Simulation summary

amorphous indium gallium zinc oxide with an atomic ratio of In:Ga:Zn = 1:4:1, O atom (bonded to 3 Ga and 1 Zn; 3.29 Å from the defect) at interstitial H (charge +1; as a hydroxyl; nearest metals Ga at 2.3 Å, Zn at 2.4 Å, Zn at 2.4 Å, Ga at 2.7 Å and Ga at 3.0 Å) by DFT-r2SCAN (remark: such values missed their lab check; a learned potential made the glass) => electric quadrupole coupling constant C_Q of the O-17 nucleus -2.59 MHz, EFG asymmetry parameter η 0.55
Si dopant on the Ga sublattice at the (11-20)-plane 180° domain wall in wurtzite GaN, armchair inversion domain wall, charge state q = +1, areal defect density 1/(114 Å²), flat-wall motion by PBEsol on r2SCAN+rVV10 geometries (remark: not checked against measurements; uncorrected for its images' field, which can attract the wall) => easier-direction activation barrier for a domain-wall step across the defect 2.617 eV, energy barrier for the domain wall to step through the defect in the harder direction 2.617 eV, overall migration barrier of the domain wall past the defect in the easier direction 2.617 eV, highest overall energy barrier for domain-wall motion past the defect in the harder direction 2.617 eV
baddeleyite-type (P21/c) ZrO2 with Sr substituting 3.12% of the cations, dopant-compensating vacancies on 1.56% of the O sites and additional uncompensated vacancies on 3.12% of the O sites, zero stress, one Zr31SrO61 special quasirandom structure (SQS) by r2SCAN+rVV10 => effective number of nearest neighbors of Sr 5.1, average first-shell bond length of Sr 2.450 Å, effective number of nearest neighbors of Zr 6.4, average first-shell bond length of Zr 2.138 Å, effective number of nearest neighbors of O 3.4, average first-shell bond length of O 2.140 Å
vacuum-separated ZrO2 (-111) slab containing 3 cation layers and constructed from the monoclinic structure (space group P21/c), adsorbate density 4 H2O/44 Å² on each face by one-shot HSE06 on r2SCAN+rVV10 orbitals and geometries (remark: not checked against measurements; some molecules are loosely bound and turn easily; sensitive to the arrangement of H; the k-mesh can miss a band edge) => ionization energy of the surface with the higher vacuum level 6.40 eV, EA (higher-vacuum-level surface) 0.85 eV
the reaction CuI* → Cu* + I* on Al-terminated θ-CuAl2(001) precovered with 6.2 C2H5 per nm², 1.46 nm² cell by harmonic transition-state theory on r2SCAN+rVV10//rev-vdW-DF2 (remark: the same calculation in rev-vdW-DF2 missed its lab check on clean surfaces' barriers; the layer has a lower arrangement that the search missed; the barrier may be too high, as the path starts above the reactants' lowest state; the saddle has no imaginary mode on a rigid slab; the surface itself rearranges) => log₁₀ of the reaction probability per gas-surface collision at 300 °C, without blocking by the layer 0.0
gas-phase ion-pair formation e⁻ + Zr(OMe)4(PH3) → Zr(OMe)3(PH3)⁺ + OCH3⁻ + e⁻ by r2SCAN-D4//ωB97X-D3(BJ) (remark: not checked against measurements) => 0 K thermochemical threshold energy 7.76 eV
unsaturated bond on a Ga atom bonded to three N atoms, close to the interface of HfO2 on GaN(0001), 0.7 Å into the GaN from interface 1, the Ga face, (0001), of GaN against HfO2, total charge 0, reaction: Ga-H + H2O → Ga-OH + H2 by r2SCAN + harmonic transition-state theory (remark: one path at one site in one model; only H's modes are counted, with one too many at the saddle; no tunnelling; not checked against measurements) => ratio of forward rate constants for H and D, kf(H)/kf(D), at 125 °C 2.0, ratio of forward rate constants for H and D, kf(H)/kf(D), at 400 °C 1.3, hydrogen/deuterium rate ratio of the back reaction at 125 °C 1.2, hydrogen/deuterium rate ratio of the back reaction at 400 °C 1.1
aqueous conversion of [Mo(OH)4(H2O)2] and C3H4O4 into [MoO(C3H2O4)(H2O)3] with elimination of 2 H2O, ligand, in any protonation state: malonate by r2SCAN-D4/SMD//B3LYP-D4 with no outer waters (remark: not checked against measurements, and ωB97M-V/SMD's mean absolute error on binding constants is 9.3 log units) => log10 equilibrium constant (25 °C) 5.1
InAs (indium monoarsenide), Mg in an interstitial position, 1E20 defects/cc, defect charge +2, free-carrier scattering off by PBEsol (partly with r2SCAN force constants) + T-matrix and Boltzmann transport (remark: the same calculation in r2SCAN missed its lab check on dopants that give free carriers; the defect's scattering is probably a little low; the host's gap nearly or wholly closes in this functional) => κph at T = 200 K 21.6 W m⁻¹ K⁻¹, κph at T = 400 K 10.7 W m⁻¹ K⁻¹, κph at T = 600 K 6.90 W m⁻¹ K⁻¹
In-Ga-O in the amorphous phase (In:Ga at. ratio 1:2), Ga atom (bonded to 5 O; 3.91 Å from the defect) at an O vacancy (charge +2; the missing O was bonded to 3 In and 1 Ga; nearest metals In at 2.3 Å, In at 2.3 Å, Ga at 2.5 Å, In at 2.9 Å and Ga at 3.6 Å) by LAK on r2SCAN geometries (remark: such values missed their lab check; a learned potential made the glass; includes a lasting rearrangement of the glass) => ⁷¹Ga quadrupole coupling C_Q (eQV_zz/h) -21.5 MHz
4H-carborundum, pair made of substitutional B on the C site and substitutional Al on the Si site, 4H polytype, charge +1, spin 1/2, on the hexagonal site of Si and the quasi-cubic site of C, about Cs symmetry, nucleus: Si with 3 C at 1.87 to 1.90 Å and 1 B at 1.93 Å, 1.93 Å from the atom with the most spin by DFT-HSE06 (remark: this charge is never the stable one; probably depends on the cell's size; the isotropic part lacks core polarization) => ²⁹Si principal hyperfine coupling constant (smallest in magnitude) 11.8 MHz, median-magnitude eigenvalue of A(²⁹Si) 12.0 MHz, ²⁹Si A-tensor eigenvalue of greatest magnitude 13.4 MHz
bare GaN(10-10), Cl atom (in Cl4Si2; bonded to Si; one of 2 alike) of reacted Si2Cl6 (split into Cl4Si2 (on Ga and N) and 2 × Cl (on Ga)), coverage 1.01 per nm² by PBEsol ΔSCF on r2SCAN+rVV10 geometries (remark: not checked against measurements; other products may be lower) => Cl 2p3/2 binding energy shift relative to Cl bonded to Si in gas-phase Si2Cl6 -1.41 eV
elementary step HCOOH* → HCOO* + H* on CH2CHCH2-covered Ir(211) with 1.8 preadsorbed CH2CHCH2 per nm², lateral cell area: 1.09 nm² by optB88-vdW//rev-vdW-DF2 (remark: the same calculation in rev-vdW-DF2 missed its lab check on clean surfaces' barriers; the barrier may be too low, as DFT didn't follow the whole path; any barrier to entering the layer is left out) => apparent activation energy relative to the gas-phase reactant -0.86 eV
MoCp2Cl2 adsorbed on Mo(110) precovered with 3.4 C2H5 per nm², lateral cell area: 1.75 nm² by r2SCAN+rVV10//rev-vdW-DF2 (remark: the same calculation in rev-vdW-DF2 missed its lab check on clean surfaces; an adsorbed state may be short-lived; it may split as it lands) => energy of adsorption (negative = exothermic) -2.76 eV, change in adsorption energy relative to the clean surface (positive = weaker binding) 0.84 eV
monoclinic hafnium(IV) oxide, pair made of substitutional Y on the Hf site and substitutional C on the O site, charge 0, spin 1/2, on the O site with 3 Hf at a mean 2.08 Å, about C1 symmetry, nucleus: O with 3 Hf at 2.04 to 2.13 Å, 2.71 Å from the atom with the most spin by r2SCAN on HSE06 geometries => spin density integrated over the atom's Voronoi cell 0.034 electrons
In-Zn-O in the amorphous phase (In:Zn at. ratio 5:1), O atom (bonded to 3 In; 3.84 Å from the defect) at interstitial H (charge +1; as a hydroxyl; nearest metals In at 2.6 Å, In at 2.7 Å, In at 2.8 Å, In at 2.9 Å and In at 3.0 Å) by DFT-r2SCAN (remark: not checked against measurements; a learned potential made the glass; without the cell's charged background, about 0.2 eV higher per unit of positive charge; with the core hole its sign may differ) => initial-state oxygen 1s core-electron binding energy minus its mean value in the film without defects -0.55 eV, O 1s BE shift (initial state only, same atom, defective minus pristine) 0.02 eV
OH- and H-covered GaAs(110), each outermost Ga bearing one OH and each outermost As one H, reaction O-H* + WF6 → O-WF5* + HF (first ligand exchange), lateral cell area of 1.35 nm² by RPBE//r2SCAN+rVV10 (remark: r2SCAN+rVV10 missed its lab check on barriers) => activation energy with respect to the adsorbed reactant 0.79 eV, transition state energy with respect to the isolated reactants 1.19 eV, energy barrier of the reverse surface reaction, from adsorbed products 1.73 eV, overall barrier height, largest energy difference between any state and a later, higher one, counting desorption 1.19 eV
perovskite NaTaO3, (110) film at 0% biaxial strain, space group P-1, pseudocubic axes a ≤ b, single domain at 0 K and fixed strain by DFT-PBEsol (remark: the same calculation in r2SCAN+rVV10 missed its lab check; the soft mode is very sensitive to the pseudopotentials) => minimum principal static relative permittivity 145, intermediate principal static dielectric constant 158, largest principal static dielectric constant 205
solution-phase equilibrium [Bi(HSO4)(H2O)7]²⁺ ⇌ [Bi(SO4)(H2O)6]⁺ + H⁺ + H2O (solvent: water), ligand, in any protonation state: sulfate by ωB97M-V/C-PCM//B3LYP-D4 with no outer waters and a literature proton hydration energy (remark: the same calculation in ωB97M-V/SMD missed its lab check) => acid dissociation constant (pKa) at 25 °C -9.8
hydrogenated amorphous carbon (a-C:H) with 36% H (modelled as C96H54), reaction C=C + HCl → C(Cl)-CH of one molecule with one C=C bond, at one 1.37 Å bond picked for a low product, with the attacked C bonded to 1 H and 2 C, and the double bond's other C to 3 C at angles of 108° and 127° to the bond by r2SCAN+rVV10 (remark: this method missed its lab check on reaction energies; the glass is a bond-switching model) => change in Gibbs free energy on reaction at 1 bar per gaseous species and 25 °C -1.01 eV, change in Gibbs free energy on reaction at 1 bar per gaseous species and 400 °C -0.39 eV, change in Gibbs free energy on reaction at 1 bar per gaseous species and 900 °C 0.42 eV
diamond (carbon), Sr substitutional, q = +1, S = 3/2, without phonon–carrier scattering, n_def = 1×10²⁰ cm⁻³ by PBEsol (partly with r2SCAN force constants) + T-matrix and Boltzmann transport (remark: the same calculation in r2SCAN missed its lab check on dopants that give free carriers; leaves out scattering by the defect's spin or reorientation; from a small supercell, whose images affect the defect strongly) => κph at T = 200 K 534 W m⁻¹ K⁻¹, κph at T = 400 K 381 W m⁻¹ K⁻¹, κph at T = 600 K 349 W m⁻¹ K⁻¹
MgO (magnesium monoxide), substitutional Fe on the Mg site, total magnetic moment 4 μB for q = +2 and 5 μB for q = +1 by DD-r2SCAN (remark: such values missed their lab check) => effective vibrational energy ħΩ of the charge +2 state along the +2/+1 configuration coordinate 57 meV, energy released on relaxing charge state +1 from the equilibrium geometry of charge state +2 to its own 1.50 eV, Huang–Rhys factor in charge state +1, starting from the geometry of charge state +2 23, effective vibrational energy ħΩ of the charge +1 state along the +2/+1 configuration coordinate 60 meV, emission linewidth at 0 K for electron capture by the +2 charge state 0.81 eV
isolated Zn atom on TiN(111) capped with a complete layer of F on the lattice sites of the next N layer, before reaction with the surface by DFT-PBEsol (remark: the same calculation in r2SCAN+rVV10 missed its lab check; an idealized termination) => adatom adsorption energy vs. free atom, sign chosen so that positive means bound 0.02 eV
alpha-niobium(IV) oxide, Li in an interstitial position, μi = μi(pure element) for every species by rev-vdW-DF2 with HSE06 band edges (remark: a lower state may be missing; not checked against measurements) => defect formation energy at mid-gap -1.27 eV, stable charge state q at midgap EF 1 e
Si (elemental silicon), Be in an interstitial position, charge +1, spin 1/2, about D3d symmetry, nucleus: Si with 4 Si at 2.35 to 2.36 Å, 5.92 Å from the atom with the most spin, mean of 2 alike by r2SCAN on HSE06 geometries => spin density integrated over the atom's Voronoi cell 0.008 electrons
beta-Ga2O3 (C2/m), F on O's site next to Mg on Ga's site, charge +1, spin 1/2, on the O site with 3 Ga at a mean 1.91 Å and the Ga site with 6 O at a mean 2.00 Å, about C1 symmetry, nucleus: O with 3 Ga at 1.85 to 1.93 Å, 2.77 Å from the atom with the most spin by DFT-HSE06 => integrated p spin density inside the atomic PAW sphere 0.026 electrons
bixbyite yttrium sesquioxide, substitutional Ge on the Y site, charge 0, spin 1/2, on the Y site with 6 O at a mean 2.28 Å, about C3 symmetry, nucleus: Y with 6 O at 2.24 to 2.35 Å, 3.79 Å from the atom with the most spin, mean of 3 alike by PBEsol on HSE06 geometries (remark: this charge is never the stable one) => spin density integrated over the atom's Voronoi cell 0.007 electrons
F_i defect in amorphous Ga-Zn oxide, cation ratio Ga:Zn = 1:2, site where it relaxes to a fluoride ion in the -1 charge state, d(F–Zn) = 2.06, 2.12, 2.12 Å, EF = EC, μ_F = ½E(F2) by HISS (remark: a learned potential made the glass; not checked against measurements; one site in one model) => formation energy at charge -1 -4.31 eV
α-cristobalite SiO2(101) slab terminated by 2.4 Me3SiO and 2.4 OH groups per nm² of surface, C atom (in a molecule with no bond to the surface; bonded to 2 H, N and C; one of 4 alike) of intact adsorbed Zr(NEtMe)4, adsorption density 0.61 nm⁻² by r2SCAN ΔSCF on r2SCAN+rVV10 geometries (remark: not checked against measurements; one of several forms of this termination) => ΔEB(C 1s) relative to gas-phase tetrakis(ethylmethylamino)zirconium (C bonded to 2 H, N and C) -0.60 eV, initial-state part of the C 1s shift (relative to C bonded to 2 H, N and C in gaseous Zr(NEtMe)4) -0.10 eV, final-state (screening) part of the C 1s shift (relative to C bonded to 2 H, N and C in gaseous Zr(NEtMe)4) -0.50 eV
In-Ga-O in the amorphous phase (In:Ga at. ratio 2:1), O atom (bonded to 2 In and 1 Ga; 3.30 Å from the defect) at an O vacancy holding one H (charge +1; as H on metal; the missing O was bonded to 2 In and 1 Ga; nearest metals Ga at 1.9 Å, In at 2.1 Å, In at 2.2 Å, In at 3.4 Å and In at 3.6 Å) by LAK on r2SCAN geometries (remark: such values missed their lab check; a learned potential made the glass) => electric quadrupole coupling constant C_Q of the O-17 nucleus -4.45 MHz
H2O2-induced oxidation in water of the Ga–P linkage in a Ga(OH)2(H2O)–PH2 cluster representing GaP, 3 additional explicit water molecules, 1 M etchant, stepwise oxidation by ωB97M-V/C-PCM//B3LYP-D4 (remark: this method missed its lab check; probably too high, as this functional overestimates saddles with a long O-O bond; the metal has fewer neighbors than in many solids, so may react far more easily than its film; the metal may hold too few waters; ωB97M-V's barriers on metals are below measured ones) => activation free energy at 25 °C (largest rise from the reactants or any earlier minimum) 99.0 kJ/mol, base-10 logarithm of the per-bond Eyring rate in s⁻¹ at 25 °C and an etchant concentration of 1 mol L⁻¹ -4.5
RhAl (rhodium aluminide) (Pm-3m), W in solid solution, chemical potentials bounded by the elemental phases or spontaneous vacancy formation, competing compounds not considered by optB86b-vdW on r2SCAN geometries (remark: the same calculation in r2SCAN missed its lab check) => Q (V_Rh mechanism, equilibrium, Rh-rich, from the most stable site) 6.45 eV, equilibrium activation energy Q for diffusion via Al vacancies in the Rh-rich limit, measured from its lowest-energy site 3.11 eV, equilibrium activation energy Q for diffusion via Rh vacancies in the Al-rich limit, measured from its lowest-energy site 3.62 eV, Q (V_Al mechanism, equilibrium, Al-rich, from the most stable site) 7.20 eV